{"compound": "Sb-substituted GaN (P63mc, N-site dopant fraction 6.25%, dopant concentration 2.7×10²¹ cm⁻³)", "system": "r2SCAN cell size and shape kept as before doping, periodically spaced neutral dopants, local point group 3m", "method": "r2SCAN", "remark": "not checked against measurements", "interatomic distance from Sb averaged over its first nearest neighbors (1NN) [Å]": 2.309, "min. NN distance of Sb [Å]": 2.300, "maximum Sb–ligand bond length [Å]": 2.338, "displacement Δr of Sb relative to the host lattice site [Å]": 0.20, "mean bond distance between the atom to be replaced and its first neighbours in the perfect host crystal [Å]": 1.948}